Computed values

Q: What does LDA give for a two-dimensional (2D) nanosheet of MoSSe (Pnnm) (1-layer)?
A: The hole effective mass (harmonic mean over directions) is 0.582 m₀.

Task: estimate the GGA-PBEsol result for Cu2CdSiS2Te2 (Fmm2).
Answer: hole effective mass (harmonic mean over directions) 0.443 m₀, shear modulus (VRH average) 24.11 GPa, Hill Young's modulus EH 64.48 GPa, ν_VRH 0.337 and vL (polycrystal) 4.275 km/s